According to PBEsol, HfCo3Al2 (P4/mmm, No. 123) has an average volume per atom of 12.5 A^3/atom. At the r2SCAN level, Y3Rh2Ag (P4/mmm, No. 123) (+1.5% biaxial strain in the (001) plane) shows an average volume per atom of 21.5 A^3/atom. At the HSE03 level, WTi4 (C2/m, No. 12) (on the lattice of WMo4) shows a calculated band gap E_g of 0.00 eV. At the r2SCAN level, HfRhCuSi2 (I-4m2, No. 119) shows a density of states within about 0.2 eV of the Fermi energy of 0.415 states/eV per atom, a direction-averaged Drude plasma frequency of 3.860 eV, an intraband plasma frequency ω_p (E ∥ ab) of 3.684 eV, a c-axis Drude plasma frequency of 4.191 eV, a directionally averaged resistivity–mean free path product of 15.91 10⁻¹⁶ Ω m² and a resistivity–mean free path product in the basal plane of 16.92 10⁻¹⁶ Ω m².